Calculated properties

crystal; symmetry; method; result
Na4MnPu3S8; R-3m; DFT-r2SCAN; "minimum manganese–sulfur bond distance d_min 2.68 Å; minimum plutonium–sulfur bond distance d_min 2.76 Å; minimum sodium–sulfur bond distance d_min 2.89 Å"
NiPt; R-3m; DFT-r2SCAN; minimum nickel–platinum bond distance d_min 2.63 Å
ZnIn6Bi; C2/m; DFT-r2SCAN; "minimum zinc–indium bond distance d_min 2.99 Å; NN In–In separation 3.02 Å; minimum zinc–bismuth bond distance d_min 3.05 Å"
Ba4ZrSe6; R-3c; r2SCAN+rVV10; "minimum zirconium–selenium bond distance d_min 2.72 Å; minimum barium–selenium bond distance d_min 3.20 Å"
CsMnSe2; Immm; r2SCAN+rVV10; "minimum manganese–selenium bond distance d_min 2.40 Å; minimum cesium–selenium bond distance d_min 3.61 Å"
K6CuSi2O8; P-1; DFT-r2SCAN; "minimum silicon–oxygen bond distance d_min 1.62 Å; minimum copper–oxygen bond distance d_min 1.95 Å; minimum potassium–oxygen bond distance d_min 2.63 Å"
U6Ni; I4/mcm; DFT-r2SCAN; "NN Ni–Ni separation 2.53 Å; NN U–U separation 2.53 Å"
Ba3Au4Al2; C2/m; DFT-r2SCAN; "minimum gold–aluminum bond distance d_min 2.57 Å; minimum barium–gold bond distance d_min 3.27 Å"
Tl2ReCl5F; I4mm; r2SCAN+rVV10; "minimum rhenium–fluorine bond distance d_min 1.95 Å; minimum rhenium–chlorine bond distance d_min 2.34 Å; minimum thallium–chlorine bond distance d_min 3.37 Å"
ScFe6Ge6; P6/mmm; DFT-r2SCAN; "minimum iron–germanium bond distance d_min 2.49 Å; NN Ge–Ge separation 2.57 Å; minimum scandium–germanium bond distance d_min 2.77 Å"
Sr2MgAu4Sn3; P-4m2; DFT-r2SCAN; "minimum gold–tin bond distance d_min 2.69 Å; minimum magnesium–gold bond distance d_min 2.76 Å; minimum strontium–tin bond distance d_min 3.52 Å"
Am3O3S; R-3; DFT-r2SCAN; "minimum americium–oxygen bond distance d_min 2.32 Å; minimum americium–sulfur bond distance d_min 2.95 Å"
La3ZnSi; P-1; DFT-r2SCAN; "NN Zn–Zn separation 2.63 Å; minimum lanthanum–zinc bond distance d_min 3.03 Å; minimum lanthanum–silicon bond distance d_min 3.07 Å"
HfNb2N; P4/nmm; DFT-r2SCAN; "minimum hafnium–nitrogen bond distance d_min 2.17 Å; minimum niobium–nitrogen bond distance d_min 2.17 Å; NN Nb–Nb separation 2.80 Å"
CrFeP2; Pmn21; DFT-r2SCAN; "minimum chromium–phosphorus bond distance d_min 2.28 Å; minimum iron–phosphorus bond distance d_min 2.29 Å"
Al2SiO; I-42d; DFT-r2SCAN; "minimum aluminum–oxygen bond distance d_min 1.96 Å; minimum aluminum–silicon bond distance d_min 2.42 Å"
C5H10ClNO; P212121; r2SCAN+rVV10; "minimum hydrogen–oxygen bond distance d_min 1.05 Å; minimum carbon–hydrogen bond distance d_min 1.09 Å; minimum carbon–oxygen bond distance d_min 1.29 Å; minimum carbon–nitrogen bond distance d_min 1.30 Å; minimum hydrogen–chlorine bond distance d_min 1.78 Å"
C12H8N6O2S2; P-1; r2SCAN+rVV10; "minimum hydrogen–nitrogen bond distance d_min 1.01 Å; minimum carbon–hydrogen bond distance d_min 1.08 Å; minimum oxygen–nitrogen bond distance d_min 1.23 Å; minimum carbon–nitrogen bond distance d_min 1.34 Å; minimum nitrogen–sulfur bond distance d_min 1.61 Å"
Y2Ir5P2; P4/mmm; DFT-r2SCAN; "minimum iridium–phosphorus bond distance d_min 2.31 Å; minimum yttrium–iridium bond distance d_min 2.89 Å"
Lu4Rh7Ge6; Im-3m; DFT-r2SCAN; "minimum rhodium–germanium bond distance d_min 2.55 Å; minimum lutetium–rhodium bond distance d_min 2.92 Å"
CaHfRh2; P4/mmm; DFT-r2SCAN; "minimum hafnium–rhodium bond distance d_min 2.75 Å; minimum calcium–rhodium bond distance d_min 3.05 Å"
FrPaZrTe5; Pmma; r2SCAN+rVV10; "minimum zirconium–tellurium bond distance d_min 2.90 Å; minimum protactinium–tellurium bond distance d_min 3.10 Å; minimum francium–tellurium bond distance d_min 3.93 Å"
Er2PoS2; Immm; r2SCAN+rVV10; "minimum erbium–sulfur bond distance d_min 2.68 Å; minimum erbium–polonium bond distance d_min 3.09 Å"
Ca6RuN5; Cmcm; DFT-r2SCAN; "minimum ruthenium–nitrogen bond distance d_min 1.85 Å; minimum calcium–nitrogen bond distance d_min 2.40 Å"